{"compound": "amorphous InGaZnO4", "system": "O atom (of a hydroxyl; neighbours Ga at 1.86 Å (which has 5 O), In at 2.17 Å (6 O); H at 1.035 Å; 1.03 Å from the defect) at interstitial H (charge +1; as a hydroxyl; nearest metals Ga at 2.3 Å, Zn at 2.6 Å, In at 2.8 Å, In at 2.9 Å and In at 3.0 Å), 1 eV broadening, energies calibrated against the measured ZnO peak", "method": "LAK with a full core hole on r2SCAN geometries", "remark": "such values missed their lab check; a learned potential made the glass; includes a lasting rearrangement of the glass", "O K-edge onset energy (σ = 0.25 Mb) [eV]": 533.31, "E_centroid (O K-edge XAS, 528–548 eV) [eV]": 539.67, "O K-edge XAS peak position (1st of 2 peaks) [eV]": 536.1, "energy of the 2nd of 2 maxima in the oxygen K-edge X-ray absorption spectrum [eV]": 540.1}